DFT results

crystal	system	theory	remark	result
H/Si(001)-(2×1) with ε∥ = +1.5%	reaction BH3(g) + H* → BH2* + H2(g) (exchange with a surface group; the two bonds swap partners) at a surface Si atom, lateral cell area of 2.44 nm²	r2SCAN+rVV10	not checked against measurements; a higher saddle may lie on the way; no saddle was found	barrier height referenced to the adsorbed state 0.77 eV; overall barrier height, largest energy difference between any state and a later, higher one, counting desorption 0.77 eV
OH-terminated amorphous SiO₂ (4.1 OH nm⁻²)	reaction O-H* + BuCHCH2 → O-(BuCHCH2·H)* (BuCHCH2 = 1-hexene), slab cell with a surface area of 1.45 nm²	r2SCAN+rVV10	this method missed its lab check on barriers; a higher saddle may lie on the way; an unconfirmed saddle; one patch of a glass that a learned potential made; the slab has a lower form	surface reaction barrier starting from the adsorbed state 1.53 eV; TS energy relative to separated reactants 0.73 eV
bare (100) face of TiN	reaction MoO2Br2 → MoO2Br2* (between the inhibitors) at a full inhibitor layer of aniline (bound by aniline → C6H6N* + ½ H2; 4.5 per nm²), slab cell with a surface area of 1.78 nm²	optB88-vdW//r2SCAN+rVV10	not checked against measurements; its electronic state is in doubt; the top may be a constrained point on the way into the layer	surface reaction barrier starting from the adsorbed state 0.86 eV
amorphous WO3 with 4.1 OH per nm² (a model of tungsten's native oxide)	reaction [C4H12NSi]H* + Hf(NMe2)4 → [C4H12NSi]Hf(NMe2)3* + HNMe2 (Hf(NMe2)4 = tetrakis(dimethylamido)hafnium) at a full inhibitor layer of bis(dimethylamino)dimethylsilane (bound by SiMe2(NMe2)2 + 2 H* → SiC4H13N* + C2H7N; 2.0 per nm²), 1.46 nm² cell	rev-vdW-DF2//r2SCAN+rVV10	not checked against measurements; a structure isn't fully relaxed; from a constrained structure, not a true saddle; one patch of a glass that a learned potential made; the reference layer relaxed to a lower form	surface reaction barrier starting from the adsorbed state 1.35 eV
amorphous Si3N4	reaction Si-N + NH3 → Si-NH2 + H-N of one molecule with one Si-N bond, at the bond with the lowest transition state found	r2SCAN+rVV10	barely checked against measurements; a learned potential made the glass; probably about 0.2 eV too low, to judge by coupled cluster on molecules; the attacked bond doesn't fully break	Ea (from the molecule's lowest state next to the bond) 1.33 eV
otherwise hydrogen-terminated Si(110) surface	reaction GeCl2(g) → GeCl2* (addition to dangling bonds; the Ge atom bridges the two sites) at two bonded surface atoms (bare Ge and bare Ge), lateral cell area of 1.25 nm²	r2SCAN+rVV10	this method missed its lab check on barriers; a barrierless path may exist	barrier height referenced to the adsorbed state 0.19 eV; transition state energy with respect to the isolated reactants -0.72 eV; reverse barrier 0.38 eV
chlorinated monoclinic HfO2(-111), with 2.3 terminal Cl and 6.9 bridging Cl per nm²	etch step *HfCl2 + *O + HF(g) + H2O(g) → *HfCl2-F + *O-H + H2O(g) (HF splitting its H-F bond over HfCl2 and O, with H2O as the proton's relay), at a site where one Hf atom starts bonded to O at 1.98, O at 2.03, O at 2.06, O at 2.17, O at 2.31, Cl at 2.42, Cl at 2.73 Å, 1.31 nm² cell	ωB97M-V//r2SCAN+rVV10	not checked against measurements; a barrierless path may exist; a higher saddle may lie on the way; includes the strain of a crowded layer	E(TS) − E(adsorbed state) 1.21 eV; TS energy relative to separated reactants 0.38 eV; reverse activation energy from the adsorbed products 0.10 eV
amorphous Si₂N₂O terminated with 1.7 NH₂, 3.4 OH and 3.4 NH groups per nm²	etch step (*NH)2(*O)SiF + HF(g) → (*NH)(*O)SiF2 + *NH2 (HF breaking the Si-N back bond), 1.18 nm² cell, at the silicon atom that initially has bonds of 1.59 Å to fluorine, 1.64 Å to oxygen and 1.69 and 1.71 Å to nitrogen and loses the 1.71 Å bond	r2SCAN+rVV10	this method missed its lab check on barriers; its edge-sharing tetrahedra may be unusually reactive; one patch of a glass that a learned potential made; one site of one small amorphous model; the surface is metastable, as it has a lower form	E_act (adsorbed reactants → TS) 0.94 eV; barrier height relative to the separated reactants 0.28 eV; reverse barrier 1.60 eV
AlN(0001) with three NH₂ and one NH₃ per four surface Al atoms	reaction N-H* + Ru(cymene)(chd) → N-Ru(chd)(cymene·H)* (Ru(cymene)(chd) = (1,3-cyclohexadiene)(p-cymene)ruthenium), slab cell with a surface area of 1.00 nm²	HSE06-D3(BJ)//r2SCAN+rVV10	r2SCAN+rVV10 missed its lab check on barriers; a lower path may exist; crowded by its periodic images; the polar slab has an unscreened field	surface reaction barrier starting from the adsorbed state 2.88 eV; TS energy relative to separated reactants 1.93 eV
Cu2O(100) with 5.6 bridging OH per nm² (a model of copper's native oxide)	reaction Mo(NMe2)4 → Mo(NMe2)3* + NMe2* (with further changes of bonds; Mo(NMe2)4 = tetrakis(dimethylamido)molybdenum), 1.43 nm² cell	rev-vdW-DF2//r2SCAN+rVV10	r2SCAN+rVV10 missed its lab check on barriers; a lower path may exist; its electronic state is in doubt	surface reaction barrier starting from the adsorbed state 0.82 eV; TS energy relative to separated reactants -0.05 eV
clean (0001) facet of Ru	reaction Hf(NO3)4 → HfN4O12* (with its ring open) at a full inhibitor layer of acetic acid (bound by AcOH → C2H3O2* + ½ H2; 7.6 per nm²), slab cell with a surface area of 1.57 nm²	optB88-vdW//r2SCAN+rVV10	not checked against measurements; an inhibitor lifts off the surface, over an unknown barrier; includes a rearrangement of the surface; the adsorbed precursor is ionized, so this holds only at about one per cell; the inhibitors move aside, over an unknown barrier	surface reaction barrier starting from the adsorbed state 0.50 eV
OH-terminated amorphous Al₂O₃ (7.2 OH nm⁻²)	reaction SiMe2(nBu)(NMe2) → SiMe2(nBu)* + NMe2* (SiMe2(nBu)(NMe2) = butyl(dimethylamino)dimethylsilane), slab cell with a surface area of 2.22 nm²	rev-vdW-DF2//r2SCAN+rVV10	r2SCAN+rVV10 missed its lab check on barriers; one patch of a glass that a learned potential made; the slab has a lower form	surface reaction barrier starting from the adsorbed state 1.51 eV; TS energy relative to separated reactants 0.26 eV
otherwise hydrogen-terminated 4H-SiC(000-1) surface with steps one bilayer high	reaction CH3* + H* → CH2* + H2(g) (elimination from an adsorbed fragment; the group's H leaves with the other site's H, and its C atom bonds to that site) at an atom of a step's edge and a top atom bonded to it (Si-CH3 and C-H), lateral cell area of 2.62 nm²	r2SCAN+rVV10	not checked against measurements	barrier height 4.43 eV; reverse activation energy from the adsorbed products 1.20 eV
2×1-reconstructed clean Si(001) surface at +3.0% biaxial in-plane strain	reaction Ga (adatom) + Si (top layer) → Ga (top layer) + Si (adatom) (an adatom's exchange into the top layer), lateral cell area of 2.51 nm²	HSE06-D3(BJ)//r2SCAN+rVV10	not checked against measurements; a bare dimer is flat rather than buckled in some state; on this stretched face a flat dimer may be lower	barrier height 1.50 eV; reverse barrier 1.47 eV